Calculated properties

formula, space group, system, functional, remark, result
amorphous In-Ga-Zn-O (In:Ga:Zn = 1:2:1), -, "O atom (neighbours Ga at 1.81 Å (which has 4 O), Zn at 1.95 Å (4 O), In at 2.28 Å (4 O); 3.19 Å from the defect) at an O vacancy (charge 0; the missing O was bonded to 1 In and 2 Ga; nearest metals Ga at 1.4 Å, In at 1.7 Å, Ga at 2.9 Å, Zn at 3.3 Å and Ga at 3.4 Å), 1 eV broadening, energy scale calibrated to ZnO's measured peak", LAK with a full core hole on r²SCAN geometries, such values missed their lab check; a learned potential made the glass, rising-edge energy at 0.25 Mb in the O K-edge absorption spectrum 531.34 eV; absorption-weighted mean photon energy ⟨E⟩ at the O K edge from 528 to 548 eV 538.31 eV; photon energy of the 1st of 2 absorption maxima at the oxygen K edge 537.0 eV; O K-edge XAS peak position (peak 2 of 2) 545.6 eV
Al(CH3)2ClF(ads) on IrAl(110) with Al/Ir termination, -, -, optB88-vdW//rev-vdW-DF2, "the same calculation in rev-vdW-DF2 missed its lab check; some starts fell apart, so it may be short-lived", "formation energy relative to Al(s), CH4(g), HCl(g), HF(g) and H2(g) -2.94 eV"
beta-Si3N4, P63/m, "As on N's site, 6h N site, charge +2, As relaxed off the site, like an interstitial beside a vacancy, no free-carrier scattering, 1e20 defects/cm³, averaged over directions", r²SCAN + T-matrix and Boltzmann transport, this method missed its lab check on dopants that give free carriers; the defect's scattering is probably a little low; this method makes the pure crystal's conductivity far too high, κL at 200 K 73.4 W/(m·K); κL at 400 K 45.8 W/(m·K); κL at 600 K 35.1 W/(m·K)
gas-phase reaction Hf(CH3)2Cp2 + cyclo[NHSiH2NHSiH2] → Hf(cyclo[NSiH2NHSiH2])(CH3)2Cp + CpH, -, second reactant: a molecular model of a silazane ring of two Si; surface modeled: silicon nitride, PBE0-D3(BJ)//ωB97X-D3(BJ), not checked against measurements; a structure keeps a stray imaginary mode, "ΔH‡ (298 K, singlet path, vs. separated reactants) 109.2 kJ mol⁻¹"
gas-phase dissociative ionization e⁻ + BMe2(NHMe) → BMe(NHMe) + CH3⁺ + 2 e⁻, -, -, B2GP-PLYP-D3(BJ)//ωB97X-D3(BJ), not checked against measurements, thermochemical threshold Eth(0 K) 14.06 eV
gas-phase reaction Si(NEtMe)4 + NH3 → Si(NH2)(NEtMe)3 + HNEtMe, -, -, transition-state theory on r²SCAN-D4//PBE0-D3(BJ), not checked against measurements; the barrier from the reactants' complex may be much higher, log10 k_eff (s⁻¹) per molecule at 100 Pa co-reactant pressure and 200 °C -16.3; log10 k_eff (s⁻¹) per molecule at 100 Pa co-reactant pressure and 300 °C -13.2; log10 k_eff (s⁻¹) per molecule at 100 Pa co-reactant pressure and 400 °C -11.0
ionizing electron–Fe(CO)2(NO) collision producing Fe(CO)2 + NO⁺ + 2e in the gas phase, -, -, PBE0-D3(BJ)//ωB97X-D3(BJ), not checked against measurements; the double hybrid and the other functionals disagree, thermochemical threshold Eth(0 K) 11.79 eV
α-cristobalite SiO2(101) (4.9 single silanols/nm²), -, "ordered monolayer of the silanetriol C10H7F17O3Si (O-H* + R-Si(OH)3 → O-Si(OH)2R* + H2O, R = 1H,1H,2H,2H-perfluorodecyl), 2.45 molecules per nm², 1 per cell", r²SCAN+rVV10 on rev-vdW-DF2 geometries, not checked against measurements; the silanes aren't cross-linked, energy change per molecule on reaction of the gas with the uncoated surface (negative if energy is released) -1.50 eV
gas-phase dissociation c-C5F10 → C5F9 (SMILES F[C]1C(F)(F)C(F)(F)C(F)(F)C1(F)F) + F, -, parent molecule: decafluorocyclopentane, PBE0-D3(BJ)//ωB97X-D3(BJ), not checked against measurements, bond dissociation energy at 0 K 4.57 eV
bare Cu(100) surface, -, "ordered monolayer of the amine C4H11N (R-NH2 → RNH2*, R = butyl), 3.94 molecules per nm², 1 per cell", BEEF-vdW on rev-vdW-DF2 geometries, this kind of calculation missed its lab check; such changes were mostly too negative, Φ_coated − Φ_uncoated -2.35 eV
Mo(110) + 28.6 F/nm² (adsorbed on the bare surface), -, "reaction F(g) → F(surface), 0.84 nm² cell", RPBE//r²SCAN+rVV10, "r2SCAN+rVV10 missed its lab check; a rebuilt layer, which a real surface needn't reach", mean reaction energy between zero coverage and this coverage -4.05 eV
CH3C(O)O + O → CH2C(O)O + OH reaction with all species adsorbed on Ir(211), -, -, RPBE//rev-vdW-DF2, not checked against measurements, ΔrE for separately adsorbed species 1.13 eV
gas-phase dissociation MoCl(NCMe)⁻ → Mo(NCMe)⁻ + Cl, -, NCMe: acetonitrile, ωB97M-V//ωB97X-D3(BJ), not checked against measurements; spin-contaminated; a ground state's spin is unsure, dissociation energy at 0 K 4.66 eV
Rh(cyclo[CCHCHCHCH])(CH2CHCHCH2) on Rh(211), -, -, rev-vdW-DF2, -, nearest-neighbor distance from adsorbate Rh to surface Rh 2.60 Å; shortest C–Rh bond length between adsorbate and surface 2.12 Å; maximum C–C bond distance in the adsorbate 1.49 Å; longest rhodium-carbon bond length in the adsorbate 2.20 Å
monoclinic HfO2, -, "In at the Hf position next to C at the O position, charge +3, at a 3-fold site of O, C1 symmetry, local vibrational mode: the 3rd highest of 3", RPBE at r²SCAN's lattice, "its lab check passed, but had no case like this; the structure may be metastable in r2SCAN", wave number within the harmonic approximation 863 1/cm
the gas-phase reaction MgCpCl → MgCp + Cl, -, -, a collision-limit estimate on PBE0-D3(BJ), not checked against measurements, log10 of an upper bound on the high-pressure rate constant in s⁻¹ at 200 °C -34.5; log10 of an upper bound on the high-pressure rate constant in s⁻¹ at 300 °C -25.6; log10 of an upper bound on the high-pressure rate constant in s⁻¹ at 400 °C -19.3
gaseous InMe(OAc)⁻, -, "singlet, anion of: (acetato)(methyl)indium", ωB97X-D3(BJ), -, In Hirshfeld charge 0.01 e; total Hirshfeld charge of the methyl group -0.39 e; Hirshfeld charge on the acetato ligand -0.61 e
Ti, P63/mmc, substitutional Si impurity, optB86b-vdW on r²SCAN geometries, not checked against measurements, heat of solution of Si from bulk silicon -1.51 eV
single-layer WSe2 with an amorphous HfO2 overlayer, -, O atom (bonded to 3 Hf at 2.06 to 2.14 Å; 6.4 Å into the amorphous HfO2 from the interface) in a stack, PBEsol ΔSCF on HSE06+D3(BJ) geometries, atoms' shifts narrowly missed their lab check; one small model of the interface, "O 1s core-electron binding energy shift (ΔCEBE), with the a-HfO2 interior average set to zero 0.31 eV; O 1s XPS shift (initial-state part, referenced to the average peak position inside the amorphous HfO2 film) 0.30 eV; final-state part of the O 1s CLS (vs. a-HfO2 interior mean) 0.01 eV"
gaseous ZnEt2(OMe2), -, name: (dimethyl ether)diethylzinc, ωB97M-V//ωB97X-D3(BJ), not checked against measurements; more diffuse functions might bind the anion more; the ion is at best metastable; a dipole-bound anion wouldn't show in this basis, AEA (anion consists of loosely bound fragments) -0.58 eV
α-SnO, P4/nmm, Na at the Sn position, DD-RSH-CAM + a hydrogenic model with r²SCAN's band mass, an unsure finite-size correction; the host's gap may be too wide; this method missed its lab check, trap level Et − Ev (0/−) 0.11 eV; trap depth Ec − Et (0/−) 0.39 eV
Te-I, -, N interstitial, DFT-HSE06, "an unsure finite-size correction; a lower state may be missing; spin-orbit coupling matters here, and is left out; this method missed its lab check", trap level Et − Ev (0/−) 0.27 eV; trap depth Ec − Et (0/−) 0.45 eV
bare monoclinic WO3(001), -, "ordered monolayer of the phosphonic acid C11H25O3P (R-PO(OH)2 → RPO3H* + H*, R = undecyl, H* on a surface anion), 3.69 molecules per nm², 2 per cell", rev-vdW-DF2, "protons moved, so the layer isn't quite the equation's product", "N_gauche in the tails 0 per cell; average number of bonds between adsorbate and surface, Nb 1 per molecule; average O–W bond length (molecule–surface) 2.18 Å"
a Ge dangling bond (backed by three Si) near the interface of SiO2 on relaxed Si0.75Ge0.25(001), -, "0.5 Å into the Si0.75Ge0.25 from interface 2, total charge +1, reaction: Ge-H + H in a bond of the channel → bare Ge + H2", r²SCAN + harmonic transition-state theory, one path at one site in one model; the reactants have a lower arrangement; only H's modes are counted; no tunnelling; the same calculation in HSE06 missed its lab check, "ratio of forward rate constants for H and D, kf(H)/kf(D), at 125 °C 2.0; ratio of forward rate constants for H and D, kf(H)/kf(D), at 400 °C 1.7"